Computed values

HSE06 + SOC gives p-type carriers in Al1 Cu1 S1 Se1 (#24) a maximum power factor per unit relaxation time (PF/τ) at 300 K of 21 ×10¹⁰ W/(m K² s), a maximum power factor per unit relaxation time (PF/τ) at 600 K of 53 ×10¹⁰ W/(m K² s) and a maximum power factor per unit relaxation time (PF/τ) at 900 K of 71 ×10¹⁰ W/(m K² s). r²SCAN+U+rVV10 gives Br8 Cs2 Hg2 Ni1 (#12) a Ni spin moment magnitude (with SOC) of 1.65 Bohr magnetons. r2SCAN predicts that the 193Ir Mössbauer parameters of Ge1 Ir1 O6 Sr1 (#163) has an Ir Mössbauer ΔE_Q of 0.82 mm/s, an electric field gradient V_zz at Ir of 5.26 ×10²¹ V/m² and a (V_xx − V_yy)/V_zz at the Ir site of 0.18. r²SCAN+rVV10 gives Ca5Si2Bi2 (Cmce) an intraband plasma frequency of 0.76 eV, an rms electron group velocity at E_F of 1.15 ×10⁵ m/s, a product of resistivity and mean free path of 115 ×10⁻¹⁶ Ω m², a minimum plasma frequency of 0.55 eV, a Drude plasma energy (maximum over directions) of 0.86 eV and a resistivity–mean free path product along the best axis of 88.9 ×10⁻¹⁶ Ω m². GW (G0W0 from r²SCAN) gives Cu2 O2 Sr1 (#141) a theoretical minimum direct energy gap of 3.25 eV, a theoretical band gap with SOC of 3.22 eV and a theoretical minimum direct band gap with spin-orbit coupling of 3.22 eV. Experiment gives it a band gap of 3.3 eV (298 K) and a band gap of 3.3 eV (tetragonal, direct). HSE06 + SOC predicts that Ca3 Si4 Sr5 (#6) has a Seebeck coefficient α without doping (second most conductive axis, T = 900 K) of 26 μV K⁻¹. r2SCAN predicts that CrNi5Pt2 (Pbam) has an E_hull of 53 meV per atom, a Fermi-level density of states of 1.08 per eV per atom, an unrenormalized Sommerfeld coefficient γ_0 of 20.40 mJ/(mol K²), a density of 12.54 g/cm^3 and a formation enthalpy with spin-orbit coupling of -0.109 eV/atom. r²SCAN+rVV10 with HSE06 band edges gives the point defect As_Ge in Ge8 Se1 Te7 (#160) (site 3a at 0 0 0.5, in the growth that favours it most) a defect formation energy at the valence band maximum (q = +1) of 0.29 eV. r²SCAN + SOC gives MnTiN2 (Pnma) a manganese orbital moment m_orb for S ∥ c of -0.003 Bohr magnetons and a Mn orbital moment for magnetization along the a axis of -0.004 Bohr magnetons. r2SCAN gives In5 Mg1 Sr6 (#71) a stiffness matrix element C13 of -0.9 GPa. r2SCAN gives an a-SiO₂/largely crystalline HfO₂ stack with a dipole layer of WO_x, 10.9×10¹⁴ cations cm⁻² (remark: a learned potential made the glass; this method failed its lab check) a V_t shift of -0.392 V and a thickness increase of 6.524 Å. HSE06 gives Na1 O6 Pd1 Sr3 (#167) a maximum absolute site-projected moment within Pd spheres of 0.37 Bohr magnetons and a maximum absolute site-projected moment within O spheres of 0.15 Bohr magnetons. r²SCAN + SOC gives Co2 Cr3 Ga2 (#160) a magnetic anisotropy constant K of -0.26 MJ/m³ and an E_MAE of -0.029 meV per magnetic atom. r²SCAN with HSE06 band edges gives the point defect Ti_Sr in O8 Sr6 Ti1 (#225) (remark: further charges may be stable) a trap depth E_c − E_t (2+/+) of 0.89 eV and a trap depth E_c − E_t (+/0) of 0.50 eV. r2SCAN predicts that the 197Au Mössbauer parameters of Au6 La2 Sn1 (#164) has an Au Mössbauer ΔE_Q of -0.98 mm/s, an electric field gradient V_zz at Au of -9.00 ×10²¹ V/m² and a (V_xx − V_yy)/V_zz at the Au site of 0.41. r²SCAN+U gives Br8 K2 Tl1 U1 (#10) a theoretical band gap with SOC of 0.35 eV. HSE06 gives Ra2BiF8 (Imm2) a theoretical minimum direct energy gap of 1.58 eV and a theoretical band gap with SOC of 1.47 eV. r2SCAN gives Mo3 Si4 Ti2 (#14) an E_hull of 40 meV per atom. r²SCAN+rVV10 gives CuGaI3Br (P1) a root-mean-square displacement of Cu along one axis at 0 K of 0.059 Å, a root-mean-square displacement of Ga along one axis at 0 K of 0.048 Å, a root-mean-square displacement of I along one axis at 0 K of 0.048 Å and a root-mean-square displacement of Br along one axis at 0 K of 0.054 Å. r2SCAN gives Co1 Ir3 Na4 S8 (#166) an electric field gradient V_zz at Ir of 10.7 ×10²¹ V/m² and a (V_xx − V_yy)/V_zz at the Ir site of 0.61. GW (G0W0 from r²SCAN) gives Hf1 Mg3 N6 Ti2 (#12) a theoretical minimum direct energy gap of 2.32 eV, a theoretical band gap with SOC of 1.46 eV and a theoretical minimum direct band gap with spin-orbit coupling of 2.32 eV. r2SCAN predicts that Pd1 Pt3 Zn1 (#11) has a (V_xx − V_yy)/V_zz at the Pd site of 0.24. r²SCAN + SOC gives Al2 Fe1 Rh4 Zn1 (#123) an iron orbital moment m_orb for S ∥ c of 0.056 Bohr magnetons, a rhodium orbital moment m_orb for S ∥ c of 0.015 Bohr magnetons, a Fe orbital moment for magnetization along the a axis of 0.052 Bohr magnetons and a Rh orbital moment for magnetization along the a axis of 0.015 Bohr magnetons. HSE06 + SOC gives Au1 In1 S2 (#194) an intrinsic a-axis conductivity normalised by the relaxation time τ at 900 K of 0.00013 ×10¹⁸ per Ω m s and a ratio of c-axis electrical conductivity to relaxation time at 900 K without doping of 0.00023 ×10¹⁸ per Ω m s. r2SCAN gives Ir9 Si2 Sn3 Y3 (#189) a (V_xx − V_yy)/V_zz at the Y site of 0.05. GW (G0W0 from r²SCAN) gives Ag1 Cu1 Ga2 Se2 Te2 (#5) a theoretical minimum direct energy gap of 1.29 eV, a theoretical band gap with SOC of 1.16 eV and a theoretical minimum direct band gap with spin-orbit coupling of 1.16 eV. r²SCAN + SOC predicts that O3-NaTiS₂ has a titanium orbital moment m_orb for S ∥ c of -0.015 Bohr magnetons. r2SCAN predicts that Cl4 Cr1 Cs2 (#139) has a Curie point temperature of 233 K, a magnetic ordering temperature in the mean-field approximation of 525 K, a θ_CW of 525 K, a width of the magnon spectrum of 132 meV, a spin wave stiffness parameter D_sw of 83 meV Å² and an A_ex of 0.62 pJ/m. Measurements on it find a Curie temperature of 58 K (K2NiF4 type, approximate). r²SCAN with HSE06 band edges predicts that La on Ba's site in BaHfN2 (P4/nmm) (in the growth that favours it most) (remark: further charges may be stable) has a defect formation energy at the valence band maximum (q = +1) of -1.67 eV and a defect formation energy at the valence band maximum (q = 0) of 0.61 eV. r2SCAN predicts that Ce3 Pd1 Pt2 Sn3 (#189) has an electric field gradient V_zz at Pd of 1.16 ×10²¹ V/m², an absolute value of the nuclear quadrupole coupling constant of palladium of 18.5 MHz, a highest nuclear quadrupole resonance frequency of palladium of 5.54 MHz, an electric field gradient V_zz at Pt of 38.2 ×10²¹ V/m² and a (V_xx − V_yy)/V_zz at the Pt site of 0.00. r²SCAN+rVV10 with HSE06 band edges gives a R3̄m Bi₂Te₂Se(0001)/Cmcm La₃TaO₇(110) heterostructure (remark: this method missed its lab check) a band offset CBM(Bi₂Te₂Se) − CBM(La₃TaO₇) of -3.73 eV. r2SCAN gives Au1 Ca4 Mg1 (#15) an absolute value of the nuclear quadrupole coupling constant of gold of 67.7 MHz and a highest nuclear quadrupole resonance frequency of gold of 34.8 MHz.